First-principles data

HfZrO4 (hafnium zirconate) (#7), W-vacancy pair (WHf–VZr), an ordered alloy, in its lowest form at each charge / HSE06 (remark: not checked against measurements) / change in formation energy at a hydrostatic volume change of -1.5% (charge -2, Fermi level at the valence band top) 102 meV / change in formation energy at a hydrostatic volume change of +1.5% (charge -2, Fermi level at the valence band top) -157 meV / change in formation energy at -2% biaxial strain in the (001) plane (charge -2, Fermi level at the valence band top) -44 meV / change in formation energy at +2% biaxial strain in the (001) plane (charge -2, Fermi level at the valence band top) -339 meV / change in formation energy at -1% strain under uniaxial stress along [100] (charge -2, Fermi level at the valence band top) 20 meV / change in formation energy at +1% strain under uniaxial stress along [100] (charge -2, Fermi level at the valence band top) -66 meV
polar orthorhombic hafnium dioxide (#29), C-C pair (CO–CO), in its lowest form at each charge / HSE06 (remark: not checked against measurements) / change in formation energy at a hydrostatic volume change of -1.5% (charge +2, Fermi level at the valence band top) 178 meV / change in formation energy at a hydrostatic volume change of +1.5% (charge +2, Fermi level at the valence band top) -188 meV / change in formation energy at -2% biaxial strain in the (001) plane (charge +2, Fermi level at the valence band top) 664 meV / change in formation energy at +2% biaxial strain in the (001) plane (charge +2, Fermi level at the valence band top) -690 meV / change in formation energy at -1% strain under uniaxial stress along [100] (charge +2, Fermi level at the valence band top) 129 meV / change in formation energy at +1% strain under uniaxial stress along [100] (charge +2, Fermi level at the valence band top) -137 meV
monoclinic zirconium oxide, O vacancy (VO), in its lowest form at each charge / HSE06 (remark: the supercell may bias an open shell's anisotropy; not checked against measurements) / change in formation energy at a hydrostatic volume change of -1.5% (charge +1, Fermi level at the valence band top) -29 meV / change in formation energy at a hydrostatic volume change of +1.5% (charge +1, Fermi level at the valence band top) 14 meV / change in formation energy at -2% biaxial strain in the (001) plane (charge +1, Fermi level at the valence band top) -159 meV / change in formation energy at +2% biaxial strain in the (001) plane (charge +1, Fermi level at the valence band top) 41 meV / change in formation energy at -1% strain under uniaxial stress along [100] (charge +1, Fermi level at the valence band top) -32 meV / change in formation energy at +1% strain under uniaxial stress along [100] (charge +1, Fermi level at the valence band top) 28 meV
θ-aluminium oxide (#12), F-N pair (FO–NO), in its lowest form at each charge / HSE06 (remark: not checked against measurements) / change in formation energy at a hydrostatic volume change of -1.5% (charge 0) 83 meV / change in formation energy at a hydrostatic volume change of +1.5% (charge 0) -83 meV / change in formation energy at -2% biaxial strain in the (001) plane (charge 0) 204 meV / change in formation energy at +2% biaxial strain in the (001) plane (charge 0) -187 meV / change in formation energy at -1% strain under uniaxial stress along [100] (charge 0) 24 meV / change in formation energy at +1% strain under uniaxial stress along [100] (charge 0) -24 meV
InGaZnO4 (indium gallium zinc oxide) (#10), Li-Li pair (LiZn–LiZn), with its cations ordered, in its lowest form at each charge / HSE06 (remark: the pair may not be bound; not checked against measurements) / change in formation energy at a hydrostatic volume change of -1.5% (charge -2, Fermi level at the valence band top) -111 meV / change in formation energy at a hydrostatic volume change of +1.5% (charge -2, Fermi level at the valence band top) 84 meV / change in formation energy at -2% biaxial strain in the (001) plane (charge -2, Fermi level at the valence band top) 181 meV / change in formation energy at +2% biaxial strain in the (001) plane (charge -2, Fermi level at the valence band top) -252 meV / change in formation energy at -1% strain under uniaxial stress along [100] (charge -2, Fermi level at the valence band top) 22 meV / change in formation energy at +1% strain under uniaxial stress along [100] (charge -2, Fermi level at the valence band top) -28 meV
rutile tin(IV) oxide, P incorporated on the O sublattice (PO), in its lowest form at each charge / HSE06 (remark: the same atoms are lower as another defect; a doubtful state; not checked against measurements) / change in formation energy at a hydrostatic volume change of -1.5% (charge +3, Fermi level at the valence band top) 449 meV / change in formation energy at a hydrostatic volume change of +1.5% (charge +3, Fermi level at the valence band top) -474 meV / change in formation energy at -2% biaxial strain in the (001) plane (charge +3, Fermi level at the valence band top) 790 meV / change in formation energy at +2% biaxial strain in the (001) plane (charge +3, Fermi level at the valence band top) -923 meV / change in formation energy at -1% strain under uniaxial stress along [100] in the most favourable orientation (charge +3, Fermi level at the valence band top) 58 meV / change in formation energy at +1% strain under uniaxial stress along [100] in the most favourable orientation (charge +3, Fermi level at the valence band top) -124 meV
GaN (gallium mononitride), O-vacancy pair (ON–VN), in its lowest form at each charge / HSE06 (remark: not checked against measurements) / change in formation energy at a hydrostatic volume change of -1.5% (charge 0) -31 meV / change in formation energy at a hydrostatic volume change of +1.5% (charge 0) 17 meV / change in formation energy at -2% biaxial strain in the (001) plane (charge 0) -178 meV / change in formation energy at +2% biaxial strain in the (001) plane (charge 0) -71 meV / change in formation energy at -1% strain under uniaxial stress along [100] in the most favourable orientation (charge 0) -106 meV / change in formation energy at +1% strain under uniaxial stress along [100] in the most favourable orientation (charge 0) -45 meV
beta-Si3N4 (P63/m), Si on N's site next to interstitial O, in its lowest form at each charge / HSE06 (remark: not checked against measurements) / change in formation energy at a hydrostatic volume change of -1.5% (charge -1, Fermi level at the valence band top) 386 meV / change in formation energy at a hydrostatic volume change of +1.5% (charge -1, Fermi level at the valence band top) -386 meV / change in formation energy at -2% biaxial strain in the (001) plane (charge -1, Fermi level at the valence band top) 576 meV / change in formation energy at +2% biaxial strain in the (001) plane (charge -1, Fermi level at the valence band top) -596 meV / change in formation energy at -1% strain under uniaxial stress along [100] in the most favourable orientation (charge -1, Fermi level at the valence band top) 66 meV / change in formation energy at +1% strain under uniaxial stress along [100] in the most favourable orientation (charge -1, Fermi level at the valence band top) -105 meV